Computed values

Q: What does GGA-PBEsol give for Sc/Ta co-doped tetragonal HfO2 (P42/nmc) with 12.5% Sc and 12.5% Ta on the cation sites (zero stress, one Hf24Sc4Ta4O64 special quasirandom structure (SQS)) (remark: not checked against measurements; the tetragonal cell is distorted, and is tetragonal only on average)?
A: The mean optical permittivity is 5.23.

Q: What does rev-vdW-DF2 give for the formation of HF* and Si* from SiF* and H* on the Si-terminated IrSi (011) facet (axis convention b < a < c)?
A: The F-Si distance in the transition state (breaking bond) is 2.07 Å, the F-H distance in the transition state (forming bond) is 1.10 Å, the magnitude of the transition state's imaginary frequency (rigid slab) is 291 cm-1, the net Bader charge on the adsorbate in the transition state is 0.79 e and the zero-point correction to the forward barrier is -0.07 eV.

Task: estimate the scalar-relativistic PBE0 result for an isolated pair of neutral Y and Xe atoms (lowest electronic state found, relative to the separate atoms) (remark: not checked against measurements).
Answer: interaction energy (1.4 Å apart) 67.84 eV, interaction energy (1.5 Å apart) 48.73 eV, interaction energy (1.6 Å apart) 34.82 eV, interaction energy (1.8 Å apart) 17.83 eV, interaction energy (2 Å apart) 9.192 eV and interaction energy (2.2 Å apart) 4.668 eV

Q: What does PBE0-D3(BJ)/SMD//B3LYP-D4 with 12 explicit outer waters give for the conversion of [MoO2(OH)2(H2O)] to [MoO2(C4H5O6)(OH)(H2O)] in water with uptake of C4H6O6 and release of H2O (ligand, in any protonation state: L-tartrate) (remark: not checked against measurements, and ωB97M-V/SMD's mean absolute error on binding constants is 1.8 log units)?
A: The log10 of the equilibrium constant at 25 °C is 6.3.

Task: estimate the r²SCAN result for the Te_O defect in m-HfO2 (charge state 0, at the O site coordinated by 3 Hf at 2.04–2.14 Å).
Answer: Bader charge of Hf (mean over 2 atoms 2.6 Å from the defect's centre) 2.45 e, Bader charge of O (one atom 2.7 Å from the defect's centre) -1.31 e, Bader charge of Hf (one atom 2.8 Å from the defect's centre) 2.54 e, Bader charge of O (one atom 2.8 Å from the defect's centre) -1.31 e, Bader charge of O (mean over 3 atoms 2.9 Å from the defect's centre) -1.36 e and Bader charge of Hf (one atom 2.9 Å from the defect's centre) 2.60 e

Task: estimate the PBE0-D3(BJ) result for the gas-phase reaction NBr3 → NBr2 + Br.
Answer: N-Br distance to the leaving ligand in the reactant 1.905 Å, total Wiberg-Mayer bond order to the leaving ligand 0.97, relaxed force constant of the bond that breaks 207 N/m, Bader charge on the leaving ligand in the reactant 0.17 e and electronic dissociation energy to unrelaxed fragments 130 kJ/mol

Task: estimate the r²SCAN result for a Ga atom (bonded to 5 O at 1.85 to 2.15 Å) in amorphous In-Ga-Zn-O (In:Ga:Zn = 2:3:1) (quenched, defect-free, sample ID 2) (remark: such values missed their lab check; a learned potential made the glass).
Answer: quadrupole coupling C_Q of ⁷¹Ga -20.0 MHz and field-gradient asymmetry η 0.30

Q: What does r²SCAN give for H_i at the I2 fault lying in the (0001) plane in InN (P63mc, hexagonal) (net charge +1 e) (remark: not checked against measurements)?
A: The segregation energy (on the lowest site in the fault, negative if bound, from the side of the polar fault on which the guest's energy is lower) is -0.006 eV and the segregation energy (on the lowest site near the fault, negative if bound, from the side of the polar fault on which the guest's energy is lower) is -0.021 eV.